DFT results

Au₃Ga₃S₃SeTe₂ in P31m by r2SCAN+D3(BJ) → volume per atom 24.0 A^3/atom
BrC₃N in P2₁/m, under 1 GPa by DFT-LDA → volume per atom 15.6 A^3/atom